First-principles data

[r2SCAN] Ga₂VTi₃ (#65): incompressibility = 118 GPa
[r2SCAN] NiPd2Pt (P4/mmm): R(450 nm) = 64 %, R(550 nm) = 70 %, R(633 nm) = 74 %, R(650 nm) = 75 %
[r2SCAN] ZnPt₃La₂P₄ (#115): electron occupation of the 5d subshell per lanthanum atom = 2.3, occupied La 5d band centre relative to EF = -3.63 eV, electron occupation of the 4f subshell per lanthanum atom = 0.2, occupied La 4f band centre relative to EF = -2.20 eV, electron occupation of the 5d subshell per platinum atom = 8.8, occupied Pt 5d band centre relative to EF = -4.48 eV
[r2SCAN] Au₃Ti₂ (#129): closest Ti–Au contact distance = 2.75 Å
[r2SCAN] Ba12AgAu6 (Im-3): magnetic moment = 0.03 μB/atom
[r2SCAN] Nb₂LaSrO₈ (#82): closest Nb–O contact distance = 1.86 Å, closest La–O contact distance = 2.50 Å, closest Sr–O contact distance = 2.55 Å
[HSE06] NpTl₂O₂Cl₄ (#12): magnitude of the largest Np magnetic moment within atomic spheres = 0.81 μ_B
[r2SCAN] PuUN₂ (#166): average interband ε₂ between 800 and 2500 nm = 20
[r2SCAN] Ir₂La₃Ca (#72): density of states at the Fermi energy = 0.62 per eV per atom
[r2SCAN] ZnCuHf₂ (#225): interband ε2 at 0.5 eV = 37, interband ε2 at 0.75 eV = 29, interband ε2 at 1 eV = 25, interband ε2 at 1.25 eV = 26, interband ε2 at 1.5 eV = 24, interband ε2 at 2 eV = 19
[r2SCAN] Al₈Cu₃La₃ (#71): CIELAB lightness L* = 82, colour parameter a* = 1, b* = -2, CIELAB chroma = 2
[r2SCAN] Ta₄CaN₆ (#63): volume-specific absorption cross-section σ_abs/V of a small sphere in H₂O (400–700 nm) = 20 μm²/μm³, volume-specific absorption cross-section σ_abs/V of a small sphere in H₂O (700–1350 nm) = 4.0 μm²/μm³
[r2SCAN] Ga₆V₂Hf₃ (#59): single-crystal elastic constant C44 = 71.7 GPa, single-crystal elastic constant C55 = 90.2 GPa, single-crystal elastic constant C66 = 88.6 GPa
[r2SCAN] AgYbSi (#189): unscreened Drude ħω_p = 2.89 eV, minimum unscreened ħω_p over polarizations = 2.61 eV, lowest plasmon frequency = 15.31 eV, total solar absorptance of an opaque surface = 51 %, luminous transmittance T_lum for a 10 nm thin film = 32 %, width of the photon-energy range with hyperbolic dispersion = 0.00 eV
[r2SCAN+rVV10 shifted to the HSE06 gap] AgCrTe2 (R3m): calculated absorption threshold measured from the band-gap energy = 0.69 eV, lowest photon energy with direct absorption coefficient α_dir ≥ 10 μm⁻¹ = 1.34 eV, absorption coefficient at 589 nm from direct transitions = 34 per μm, η_max of an ideal 0.5 μm thick solar cell (direct transitions only) = 7.9 %
[r2SCAN+rVV10] La₃Rb₄SbS₈ (#166): heat of formation = -1.84 eV/atom
[r2SCAN] SnEu₂O₄ (#55): Bader partial charge averaged over Eu sites = 1.57 e, Bader partial charge averaged over Sn sites = 2.39 e, Bader partial charge averaged over O sites = -1.39 e
[r2SCAN] BaGa2TiO6 (C2/c): splitting of the top two valence bands = 0.04 eV
[r2SCAN] V₃Cd₄KO₁₂ (#9): electron density-of-states effective mass = 4.8 m₀, electron effective density of states (Nc) at 300 K = 2.7e+20 per cm³, energy separation between the two lowest conduction bands = 0.17 eV, mh* = 4.0 m₀, DOS effective mass m*_DOS (holes) = 4.7 m₀, valence-band effective DOS at 300 K = 2.5e+20 per cm³
[r2SCAN shifted to the HSE06 gap + SOC] Pb₂RaBrF₅ (#129): long-wavelength index of refraction = 1.91, clamped-ion dielectric permittivity ε(∞) = 3.67, n at 589 nm = 1.97, Δn(λ → ∞) = 0.048, birefringence at a wavelength of 589 nm = 0.061, Abbe's number = 22
[r2SCAN] ZnKCs₂F₆ (#225): interband ε2 at 0.5 eV = 0.00, interband ε2 at 0.75 eV = 0.01, interband ε2 at 1 eV = 1.0, interband ε2 at 1.25 eV = 1.2, interband ε2 at 1.5 eV = 0.32, interband ε2 at 2 eV = 0.00
[HSE06] AuZnKSe₂ (#67): calculated Eg^dir = 2.14 eV, calculated band gap in the presence of spin-orbit coupling = 2.07 eV, calculated lowest direct energy gap with spin–orbit effects = 2.07 eV
[r2SCAN] KO₂ (#15): EFG tensor eigenvalue Vzz for K = -3.38 ×10²¹ V/m², EFG asymmetry parameter η at the K site = 0.60, size of the K NMR quadrupolar coupling CQ = 4.93 MHz, position of the highest-frequency peak in the potassium NQR spectrum = 2.61 MHz, EFG tensor eigenvalue Vzz for O = -24.9 ×10²¹ V/m², EFG asymmetry parameter η at the O site = 0.85
[r2SCAN+rVV10] PdTe₂Se₂ (#12): real part ε1 of the complex permittivity for 633 nm light = -3.8, absorptive part ε2 of the complex permittivity for 633 nm light = 15
[r2SCAN+rVV10] V₂Se₉ (#15): Bader partial charge averaged over V sites = 1.36 e, Bader partial charge averaged over Se sites = -0.30 e
[r2SCAN+U] V₂MgBa₂Si₄O₁₄ (#1): electron occupation of the 5p subshell per barium atom = 5.9, centroid of the occupied Ba 5p PDOS (E_VBM = 0) = -12.82 eV, electron occupation of the 3d subshell per vanadium atom = 3.2, centroid of the occupied V 3d PDOS (E_VBM = 0) = -2.70 eV, electron occupation of the 3p subshell per silicon atom = 0.9, centroid of the occupied Si 3p PDOS (E_VBM = 0) = -7.31 eV
[r2SCAN] CuLaBaS₃ (#62): heat of formation = -1.97 eV/atom
[r2SCAN] InCuLa₂ (#123): average atomic basin volume of lanthanum from Bader analysis = 25.2 Å³, average atomic basin volume of copper from Bader analysis = 25.0 Å³, average atomic basin volume of indium from Bader analysis = 34.5 Å³
[r2SCAN] Sr4Ir3C5 (C2/m): Fermi-level DOS projected onto Sr 4d orbitals (per eV per Sr atom) = 0.23, Fermi-level DOS projected onto Ir 5d orbitals (per eV per Ir atom) = 0.62, Fermi-level DOS projected onto C 2p orbitals (per eV per C atom) = 0.20
[r2SCAN] CePuVN4 (P-1): magnetic moment = 0.69 μB/atom
[r2SCAN+rVV10 shifted to the HSE06 gap] MgSrBaAsP (#36): long-wavelength index of refraction = 2.74, clamped-ion dielectric permittivity ε(∞) = 7.53, n at 589 nm = 3.24, Δn(λ → ∞) = 0.047, birefringence at a wavelength of 589 nm = 0.153, lowest photon energy with direct absorption coefficient α_dir ≥ 1 μm⁻¹ = 1.80 eV
[r2SCAN+rVV10] AuK₂AsS₄ (#11): V/N = 26.2 Å³ per atom